Simulation summary

Compound  System  Method  Remark  ΔH_298K for the reaction [eV]
reaction Mo(acac)3(g) + 9/2 HCHO(g) → Mo(s) + 9/2 C2H2(g) + 21/2 CO(g) + 21/2 H2(g)  acac: acetylacetonate  ωB97M(2) with measured sublimation enthalpies  the same calculation in ωB97M-V missed its lab check  16.67
the reaction Ru(Me-amd)2(CO)2(g) + 3 HCHO(g) → Ru(s) + 2 C2H4(g) + 4 HCN(g) + 5 CO(g) + 6 H2(g)  Me-amd: N,N'-dimethylacetamidinate  ωB97M-V with measured sublimation enthalpies  this method missed its lab check  7.13
reaction Ru(chd)(CO)3(g) + SiH3CH3(g) → RuSi(s) + chd(g) + 1/6 C6H6(g) + 3 CO(g) + 5/2 H2(g)  chd: 1,3-cyclohexadiene  ωB97M(2) with measured sublimation enthalpies and rev-vdW-DF2's formation energy of the solid  the same calculation in ωB97M-V missed its lab check  1.65
reaction PtCl2(CO)2(g) + Si2H6(g) → PtSi(s) + SiCl2(g) + 2 CO(g) + 3 H2(g)  -  ωB97M(2) with measured sublimation enthalpies and rev-vdW-DF2's formation energy of the solid  the same calculation in ωB97M-V missed its lab check  -1.34